- C_O+F near the a-SiO2/a-InGaZnO4 interface (model 2), 6.6 Å into the amorphous InGaZnO4 from interface 1: r²SCAN (remark: one site in one model; includes a wider rearrangement of the stack; an unsure charge correction; not checked against measurements) passivation energy with respect to molecular F2 for EF at midgap of amorphous InGaZnO4 (exothermic < 0) -2.45 eV, reaction energy of passivation by HF with release of 1/2 H2, Fermi level at midgap of amorphous InGaZnO4 (negative = exothermic) 0.37 eV